Calculated properties

Calculations on Sr substituting for Al in aluminum nitride (charge +1, spin 1, about Cs symmetry) with r2SCAN on HSE06 geometries yield a total spin population on the Al atoms of -0.01 electrons, a total spin population on the N atoms of 1.90 electrons and a total spin population on the Sr atoms of 0.10 electrons.